Computed values

We ran vdW-DF3-opt2 on In3Y3Se2S4 in #1 and found that its formation energy is -1.49 eV per atom. We ran HSE on P incorporated on the Se sublattice (P_Se) in Sc2S2Se in #71 (1 in 7) (remark: doubtful: it includes the strain energy of another functional's geometry) and found that its ΔE_sub is 2.33 eV. We ran r²SCAN on a neutral missing N atom (v_N) (site 2 of 4) in Ti2ZrN3 in #164 (48-atom cell) and found that its average outward displacement of the defect's nearest neighbors is 0.078 Å and its maximum displacement of a host atom from its unrelaxed position is 0.081 Å. When an isolated sheet of Bi2Sb2S3Te3 in #6 (2 layers) is calculated with PBEsol+D3(BJ), the electron affinity is 4.74 eV.